First-principles data

P incorporated on the S sublattice in a sheet of ordered InTe₀.₅S₀.₅ (site fraction 1/9) was studied in HSE12, where its calculated gap between filled and empty levels equals 1.084 eV, its net spin moment of the cell equals 1 μB and its largest spin moment on one atom equals 0.467 μB.

The (101̄0) surface of hexagonal Sc₃RuCo₂Sn₃ in P6̄2m (19.2 Å slab) was studied in vdW-DF2, where its density of states within about 0.2 eV of the Fermi level equals 0.699 states/eV per atom, its spin polarisation near the Fermi level equals -1.57 % and its largest spin moment on one atom equals 0.365 μB.

Within OFR2, a neutral Mo vacancy (site 2 of 2) in WTiMo2Se8 in Pmm2 (24-atom cell, from the pure elements) (remark: doubtful: it includes the strain energy of another functional's geometry) is found to have a defect formation energy of 4.82 eV.

Within r2SCAN, the (112̄0) surface of trigonal RhPd in P3m1 (8.1 Å slab) is found to have a density of states within about 0.2 eV of the Fermi level of 1.584 states/eV per atom.

tetragonal ordered Hf₀.₂Ti₀.₈C in I4/m was studied in HSE06 (remark: doubtful: it includes the strain energy of another functional's geometry), where its energy of formation equals -0.99 eV/atom.

Within SevenNet-0 (machine-learned potential), Mg8SiGe3O16 in Pm is found to have a shear modulus (Hill average) of 61.98 GPa, a Young's modulus (Hill average) of 157.0 GPa, a highest zone-centre vibration of the computed cell of 911.2 cm⁻¹, an energy of mixing from Mg2SiO4 and Mg2GeO4 in the Pnma structure of 2.051 meV/atom, a Poisson's ratio (Hill average) of 0.266 and a longitudinal speed of sound in a polycrystal of 7.250 km/s.

Within HSE06, Br incorporated on the S sublattice in tetragonal In₂S₂Te in I4₁md (site fraction 1/12) is found to have a calculated widest gap near the Fermi level of 1.562 eV and a calculated gap between filled and empty levels of 0.000 eV.

Within PBEsol+DMFT, Fe incorporated on the Ni sublattice (next to 6 Pt and 3 Y) in trigonal YPtNi in P31m (site fraction 1/9) is found to have a largest lasting moment of a d shell in the paramagnet of 2.300 μB and a largest instantaneous moment of a d shell of 2.570 μB.

Within r2SCAN, the (001) surface of tetragonal Ir₂NiO₆ in P4₂/mnm (9.2 Å slab) (remark: doubtful: it includes the strain energy of another functional's geometry) is found to have a surface energy of 2.61 J/m2.

Sr incorporated on the Ba sublattice in tetragonal Ba₄Ca₅ in I4/mmm (site fraction 1/12) was studied in r²SCAN+SOC (remark: doubtful: it includes the strain energy of another functional's geometry), where its substitution energy equals -0.05 eV.

Within r2SCAN, the (11-20) surface of Pb2SnS2Te in P-3m1 (4.3 Å film) is found to have a surface energy of 0.15 J/m2.

Within r2SCAN, orthorhombic Sc₈BiSbTe₆ in Immm is found to have a density of 5.850 g/cm³, a mean distance to the nearest neighbour of 2.927 Å, a lattice constant a of 8.358 Å, a lattice constant b of 8.362 Å, a lattice constant c of 11.83 Å and a mean distance from Sb to its 6 nearest neighbours of 2.881 Å.